{"formula": "a-InZnO (In:Zn = 5:1)", "case": "60 In atoms, sample 1, generated by quenching, no defect introduced", "xc": "r2SCAN with semicore states", "remark": "such values missed their lab check, which had only other elements; a learned potential made the glass", "absolute indium-115 quadrupolar coupling C_Q averaged over all indium atoms [MHz]": 226, "average absolute nuclear quadrupole coupling constant (C_Q) of ¹¹⁵In for the 3 sites with 4-fold oxygen coordination [MHz]": 233, "average absolute nuclear quadrupole coupling constant (C_Q) of ¹¹⁵In for the 19 sites with 5-fold oxygen coordination [MHz]": 247, "average absolute nuclear quadrupole coupling constant (C_Q) of ¹¹⁵In for the 38 sites with 6-fold oxygen coordination [MHz]": 216}